Computed values

| crystal | space group | system | measured | theory | remark | result |
|---|---|---|---|---|---|---|
| PbPd2O3 | Cmmm | - | - | MACE-MPA-0 (machine-learned potential) | - | lowest optical phonon at the zone centre (negative if imaginary) -224.9 cm⁻¹ |
| GeBi2Se2Te2 | R3m | - | - | rVV10 | - | lowest optical phonon at the zone centre (negative if imaginary) 31.51 cm⁻¹ |
| rock-salt ZrN | Fm-3m | -0.75% uniaxial strain along [001] | - | MACE-MPA-0 (machine-learned potential) | - | lowest optical phonon at the zone centre (negative if imaginary) 411.9 cm⁻¹ |
| monoclinic mercury zinc telluride (Hg2ZnTe3) | C2, monoclinic | +0.5% uniaxial strain along [100] | - | PBE | - | lowest optical phonon at the zone centre (negative if imaginary) 22.94 cm⁻¹ |
| Sc2GaAl3N6 | P3m1 | - | - | LDA | - | lowest optical phonon at the zone centre (negative if imaginary) 105.2 cm⁻¹; mean electronic relative permittivity 7.500; long-wavelength refractive index (mean over directions) 2.739 |
| orthorhombic barium titanium oxide | - | +4.5% uniaxial strain along [100] | unstrained BaTiO3 (P4mm): electronic permittivity = 5.8 (from n squared); unstrained BaTiO3 (orthorhombic, Amm2): refractive index = 2.395 (at 589 nm, least principal value) | PBE | - | lowest optical phonon at the zone centre (negative if imaginary) -282.6 cm⁻¹; mean electronic relative permittivity 5.924; long-wavelength refractive index (mean over directions) 2.434 |
| wurtzite MgTe | P63mc | - | - | r²SCAN | - | lowest optical phonon at the zone centre (negative if imaginary) 41.65 cm⁻¹; mean electronic relative permittivity 4.948; long-wavelength refractive index (mean over directions) 2.224; birefringence (extraordinary less ordinary index) 0.021 |
| hcp zinc metal | - | -1% uniaxial strain along [0001] | - | PBE | - | lowest optical phonon at the zone centre (negative if imaginary) 69.49 cm⁻¹ |
| TiCo2Al | P4/mmm | - | - | PBE | - | lowest optical phonon at the zone centre (negative if imaginary) 182.9 cm⁻¹ |
| W4Mo3 | Fmmm | - | - | PET-OMat-S (machine-learned potential) | - | lowest optical phonon at the zone centre (negative if imaginary) 58.14 cm⁻¹ |
| orthorhombic ordered In0.5Ga0.5P0.5Sb0.5 | Pmm2, orthorhombic | +0.8% biaxial strain in the (010) plane | - | PBEsol | - | lowest optical phonon at the zone centre (negative if imaginary) 52.86 cm⁻¹ |
| LiAgFeTe2 | C2/m | - | - | PET-OMat-S (machine-learned potential) | not the ground state | lowest optical phonon at the zone centre (negative if imaginary) -42.35 cm⁻¹ |
| beta-InSe | P63/mmc | - | - | vdW-DF-cx | - | lowest optical phonon at the zone centre (negative if imaginary) 25.21 cm⁻¹ |
| rutile TiO2 | P42/mnm | -3% biaxial strain in the (001) plane, other dimensions held | unstrained TiO2 (rutile, P42/mnm): electronic permittivity = 7.37 (weighted mean over directions), refractive index = 2.7 (visible) | PBEsol | - | lowest optical phonon at the zone centre (negative if imaginary) 58.21 cm⁻¹; mean electronic relative permittivity 7.955; long-wavelength refractive index (mean over directions) 2.821 |
| epsilon-titanium dihydride | - | - | - | rev-vdW-DF2 | - | lowest optical phonon at the zone centre (negative if imaginary) 1100 cm⁻¹ |
| tetragonal Cr-Tl compound Cr2Tl | I4/mmm, tetragonal | +0.5% uniaxial strain along [001] | - | r²SCAN | - | lowest optical phonon at the zone centre (negative if imaginary) 123.1 cm⁻¹ |